AlF3, recoiling Al atom, α-AlF3 structure, bonded to 6 F, 176-atom cell at 0 K, kicked along [1 -0.14 -0.86 -0.18], 22° from pointing at a bonded neighbour, on a line that passes 0.5 Å from the F atom 4.1 Å ahead
functional: r2SCAN molecular dynamics
remark: not checked against measurements
excess energy of the relaxed damaged cell over the undamaged cell following a recoil of 56.3 eV: 5.52 eV
excess energy of the relaxed damaged cell over the undamaged cell following a recoil of 61.6 eV: 13.77 eV

reaction Cu(dmap)2* → Cu(CH3N(CH2)CH2CH(CH3)O)(dmap)* + H* on Al/Cu-terminated θ-CuAl2(101), dmap: 1-dimethylamino-2-propoxide
functional: optB88-vdW//rev-vdW-DF2
remark: this method puts whole depositions too far uphill; a bond is so stretched that an adsorbate may be little more than its pieces; the surface itself rearranges
reaction energy E_rxn, non-interacting separate adsorbates: 0.25 eV

orthorhombic HfSi₂ (Cmcm, #63), free-standing (010) slab, 3.89 nm thick,, 26-atomic-layer slab, both surfaces Si-terminated, unrelaxed spacing of 2.10 Å to the subsurface Hf layer, T = 300 K, transport along [001]
functional: r²SCAN
remark: not checked against measurements
ballistic conductance per unit width: 20.2 G₀/nm
specific ballistic conductance G_b/A: 0.403 ×10¹⁵ S/m²
per-area ballistic conductance ratio (G/A)/(G/A)_bulk: 0.965
σ/σ_bulk (same constant τ): 0.897

a-InZnO (In:Zn = 1:5), Zn atom (bonded to 4 O; 3.59 Å from the defect) at an O vacancy (charge 0; the missing O was bonded to 2 In and 2 Zn; nearest metals In at 1.7 Å, Zn at 1.9 Å, Zn at 2.1 Å, In at 2.9 Å and Zn at 3.2 Å)
functional: LAK on r2SCAN geometries
remark: such values missed their lab check; a learned potential made the glass; it may ionize in a larger cell; the sign means little, as η is near 1
zinc-67 quadrupolar coupling C_Q: -8.5 MHz

interstitial H in amorphous In-Ga-Sn-Zn oxide (In:Ga:Sn:Zn = 2:1:1:2), number of atoms: 145, sample index: 2
functional: r2SCAN + transition-state theory
remark: a learned potential made the glass; not checked against measurements
kinetic isotope effect for diffusion, D_H/D_D, at 100 °C: 2.7
kinetic isotope effect for diffusion, D_H/D_D, at 200 °C: 2.2
kinetic isotope effect for diffusion, D_H/D_D, at 300 °C: 1.9
kinetic isotope effect for diffusion, D_H/D_D, at 400 °C: 1.8

a-GaZnO (Ga:Zn = 1:1), O atom (bonded to 1 Ga and 2 Zn; 3.05 Å from the defect) at an O vacancy with one H 4.0 Å away (charge -1; as H on metal; the missing O was bonded to 2 Ga and 2 Zn; the metals nearest to the vacant site are Ga at 1.3 Å, Zn at 1.8 Å, Zn at 2.1 Å, Zn at 3.2 Å and Zn at 3.4 Å)
functional: LAK on r2SCAN geometries
remark: such values missed their lab check; a learned potential made the glass; metals trap two of the electrons
¹⁷O quadrupole coupling constant (C_Q): 4.34 MHz

Pt(MeCp)Me3 adsorbed on fluorinated rutile SnO2(110), with 4.7 terminal F and 4.7 bridging F per nm², associative (non-dissociative) adsorption at 0.78 nm⁻²
functional: rev-vdW-DF2//r2SCAN+rVV10
remark: not checked against measurements; the gap nearly closes, so it's sensitive to the cell and method; depends on the slab's thickness
energy of adsorption, negative when adsorption is favorable: -1.40 eV

near-interface H interstitial in the o-HfO₂(100)/a-Al₂O₃ stack, site in a-Al₂O₃ at 0.2 Å from interface no. 1, bound to 1 O in the +1 state and to 2 Al in the -1 state
functional: TASK
remark: one site in one model; a metastable level in HSE06; the H stays a proton, with its electrons on the stack's own atoms; the same calculation in HSE06 missed its lab check
(+1/0) charge transition level above the VBM of orthorhombic HfO₂: 5.11 eV

MFM capacitor at V = 0 (film: Pca21 Hf₀.₅Zr₀.₅O₂ (001), both electrodes: TiN (111) with Ti termination), 8 cation planes thick, ordered alloy, rock-salt TiN strained to fit the film, abrupt single-domain model, polarization counted from cubic fluorite, with 1/2 O removed and 1/2 F added for each outermost cation at its top interface, polarized toward the top interface, at the interface that the polarization points away from
functional: r2SCAN+rVV10
remark: not checked against measurements
distance between the film's outermost cation plane and the first electrode plane: 2.78 Å
Δz_buckling (first electrode layer): 0.16 Å
Bader charge per unit area of the electrode half nearer the interface: 6.12 e/nm²
mean Bader charge q_Bader of the film's outermost O: -1.40 e
maximum O–cation rumpling at the film's termination (positive for O outward): 1.67 Å

tetragonal ordered Ga₀.₅Al₀.₅Sb (P4̄m2, #115), niobium-on-aluminum substitution (Nb(Al)), ordered alloy
functional: r2SCAN+rVV10 with HSE06 band edges
remark: a charge may not be stable
maximum stable charge state: 1 e
lowest stable charge state q: 0.00 e

Ge dangling bond backed by Ge_2O, with added SH, in the interface region of HfO₂ on a Ge(001) substrate, 0.3 Å inside the Ge from interface 2, where its bottom (001) surface meets HfO₂
functional: HSE06
remark: one site in one model; one charge is only metastable; a lower structure may be missing; the passivant also bonds to other atoms; this method missed its lab check
energy of the +2/+1 charge transition level above the valence-band maximum of germanium: 0.72 eV

hydroxylated m-ZrO₂(001) at a bridging OH coverage of 7.5 nm⁻², C atom (in C2H3O2; bonded to 3 H and C) of reacted acetic acid (split into C2H3O2 (on Zr) and H (on O)), adsorbed at an areal density of 0.93/nm²
functional: r2SCAN ΔSCF on r2SCAN+rVV10 geometries
remark: not checked against measurements; other products may be lower
C 1s binding energy minus that of C bonded to 3 H and C in gaseous AcOH: -1.50 eV
initial-state C 1s CLS vs. C with 3 H and one C as nearest neighbors in AcOH vapor: -0.28 eV
final-state contribution to the C 1s core-level shift relative to C bonded to 3 H and C in gas-phase AcOH: -1.22 eV